GFN1-xTB (tight binding) predicts that Al4PAs3 in P3m1 has a wavenumber of the lowest-lying optical phonon at the Brillouin zone centre (negative if imaginary) of 40.68 cm^-1.
PET-MAD-S 1.6 (machine-learned potential) predicts that Ca3BN3 in P4/mmm has a wavenumber of the lowest-lying optical phonon at the Brillouin zone centre (negative if imaginary) of 117.2 cm^-1.
PBEsol gives ordered In2SnTe0.5S0.5 in I-4 (in the unit cell of Ga4Sn2TeS) a wavenumber of the lowest-lying optical phonon at the Brillouin zone centre (negative if imaginary) of -43.66 cm^-1.
r²SCAN predicts that Ra2YMoO6 in Fm-3m has a wavenumber of the lowest-lying optical phonon at the Brillouin zone centre (negative if imaginary) of 88.59 cm^-1.
PBEsol gives Sr2CdBiSb in Cmc2_1 a wavenumber of the lowest-lying optical phonon at the Brillouin zone centre (negative if imaginary) of 40.40 cm^-1.
PET-OMat-S (machine-learned potential) predicts that Co3NiCu8 in P-3m1 has a wavenumber of the lowest-lying optical phonon at the Brillouin zone centre (negative if imaginary) of 103.2 cm^-1.
MACE-MPA-0+D3(BJ) (machine-learned potential) predicts that Cs2TiSe3 in Cmcm has a wavenumber of the lowest-lying optical phonon at the Brillouin zone centre (negative if imaginary) of 26.16 cm^-1.
LDA predicts that ZrS2 in P63mc (+3% uniaxial strain along [11-20]) has a wavenumber of the lowest-lying optical phonon at the Brillouin zone centre (negative if imaginary) of 21.91 cm^-1.
HSE06 predicts that Rb2SeI4 in I4/mmm (in the unit cell of K2SeI4) has a wavenumber of the lowest-lying optical phonon at the Brillouin zone centre (negative if imaginary) of 22.74 cm^-1.
r²SCAN gives Ba2SrCa7Mg2 in I4mm a wavenumber of the lowest-lying optical phonon at the Brillouin zone centre (negative if imaginary) of 44.45 cm^-1.
PBEsol predicts that Al2Ga2NAs3 in Cm has a wavenumber of the lowest-lying optical phonon at the Brillouin zone centre (negative if imaginary) of 66.05 cm^-1.
r²SCAN predicts that MnCuZn6 in P4/mmm ((001) in-plane biaxial strain of +2%) has a wavenumber of the lowest-lying optical phonon at the Brillouin zone centre (negative if imaginary) of 70.79 cm^-1.